Calculated properties

reaction TaCp(CO)4* → Ta(CO)4* + (Cp)* on Si-terminated TaSi2(10-12) | rev-vdW-DF2 (remark: the surface itself rearranges; DFT didn't follow the whole path) | dTS(Ta-C), breaking bond: 2.46 Å | rigid-slab imaginary frequency at the first-order saddle point, given as a positive number: 45 cm⁻¹ | net atomic Bader charges summed over the adsorbate in the transition state: -1.53 e | E_ZPE(TS) − E_ZPE(IS): -0.08 eV
elementary reaction Ta(CH3CH(CH2)CH3)(CH3)3Cl* → Ta(CH3)3Cl* + CH3CH(CH2)CH3* on the Al termination of Al3Ta(110) | rev-vdW-DF2 | dTS(Ta-C), breaking bond: 3.19 Å | rigid-slab imaginary frequency at the first-order saddle point, given as a positive number: 77 cm⁻¹ | net atomic Bader charges summed over the adsorbate in the transition state: -2.03 e | E_ZPE(TS) − E_ZPE(IS): -0.03 eV
dissociation of adsorbed Ta(CO)4 to adsorbed Ta(CO)3 and CO on N-terminated ε-TaN(10-11) | rev-vdW-DF2 | dTS(Ta-C), breaking bond: 2.67 Å | rigid-slab imaginary frequency at the first-order saddle point, given as a positive number: 82 cm⁻¹ | net atomic Bader charges summed over the adsorbate in the transition state: -1.68 e | E_ZPE(TS) − E_ZPE(IS): -0.03 eV